Simulation summary

Within DFT-r2SCAN, SrIrCuZn (R3m) is found to have an enthalpy of formation of -0.25 eV atom⁻¹. Mg2YSi2 (I4/mmm) was studied in vdW-DF2 (remark: doubtful: it includes the strain energy of another functional's geometry), where its enthalpy of formation equals -0.26 eV atom⁻¹. Al2HfN (Immm) was studied in RPA@r2SCAN, where its enthalpy of formation equals -0.56 eV atom⁻¹. Au2GaSb (R3m) was studied in DFT-r2SCAN, where its enthalpy of formation equals -0.07 eV atom⁻¹. Within DFT-r2SCAN, Ga4SnSb2Te (I-42m) is found to have an enthalpy of formation of -0.21 eV atom⁻¹. NbRuAl (Cmcm) was studied in DFT-HSE06, where its enthalpy of formation equals -0.55 eV atom⁻¹. Within vdW-DF, RbSnAs (P3m1) is found to have an enthalpy of formation of -0.50 eV atom⁻¹. Y3Au2Si (P4/mmm) was studied in PET-MAD-S 1.6 (machine-learned potential), where its enthalpy of formation equals -0.80 eV atom⁻¹. MgCd4ZnTe6 (P3m1) was studied in DFT-r2SCAN, where its enthalpy of formation equals -0.63 eV atom⁻¹. Within TPSS, Pb5S4Se (R3m) (remark: doubtful: it includes the strain energy of another functional's geometry) is found to have an enthalpy of formation of -0.43 eV atom⁻¹. Zr3Pd2Zn (P4mm) was studied in optB86b-vdW (remark: doubtful: it includes the strain energy of another functional's geometry), where its enthalpy of formation equals -0.51 eV atom⁻¹. Within AM05, Co8Al3C (P422) (remark: doubtful: it includes the strain energy of another functional's geometry) is found to have an enthalpy of formation of 0.16 eV atom⁻¹. Within r2SCAN+rVV10, ZrPdNiSn (F-43m) is found to have an enthalpy of formation of -0.62 eV atom⁻¹. TiRu3C2N2 (I4/mmm) was studied in r2SCAN+SOC (remark: doubtful: it includes the strain energy of another functional's geometry), where its enthalpy of formation equals 0.18 eV atom⁻¹. Within DFT-HSE06, La4N2Te3 (C2/c) is found to have an enthalpy of formation of -1.81 eV atom⁻¹. HfGeO4 (I4_1/amd) was studied in SevenNet-l3i5 (machine-learned potential), where its enthalpy of formation equals -2.60 eV atom⁻¹. RbKIn2PbSn (Imm2) was studied in DFT-HSE06, where its enthalpy of formation equals -0.23 eV atom⁻¹. Within DFT-HSE06, PdNi2Sn4 (R-3m) is found to have an enthalpy of formation of -0.35 eV atom⁻¹. Within PET-OMat-S+D3(BJ) (machine-learned potential), Ca2NbN3 (C2/c) is found to have an enthalpy of formation of -1.29 eV atom⁻¹. Within r2SCAN+SOC, TiV2CN2 (P-3m1) is found to have an enthalpy of formation of -1.23 eV atom⁻¹. Ag2TeI6 (R-3) was studied in rVV10, where its enthalpy of formation equals -0.51 eV atom⁻¹. Within SevenNet-0 (machine-learned potential), Sr2Bi2Se7 (Imma) is found to have an enthalpy of formation of -0.79 eV atom⁻¹. Within DFT-r2SCAN, RbKLiAs (P2_1/m) is found to have an enthalpy of formation of -0.58 eV atom⁻¹. Ta2TiC3 (Immm) was studied in rSCAN (remark: doubtful: it includes the strain energy of another functional's geometry), where its enthalpy of formation equals -0.90 eV atom⁻¹.